When SiCl2* on Si-terminated C54-TiSi2(111) is calculated with rev-vdW-DF2, the shortest bond from adsorbate Si to surface Ti is 2.49 Å, the shortest bond from adsorbate Si to surface Si is 2.55 Å and the Cl-Si bond length within the adsorbate is 2.10 Å.
When a Cl atom (in Cl2HSi; bonded to Si, and to W of the surface) of reacted SiHCl3 (split into Cl2HSi (on W) and Cl (on W)) on bare W(110) (coverage 0.88 per nm²) is calculated with RPBE ΔSCF on r2SCAN+rVV10 geometries (remark: its lab check passed, but had no case like this; other products may be lower), the core-level Cl 2p3/2 binding energy (from the Fermi level, calibrated to one measured line) is 198.75 eV.